LiAgSe (P4/nmm, No. 129) | r2SCAN meta-GGA | magnetization M: 0.00 μ_B/atom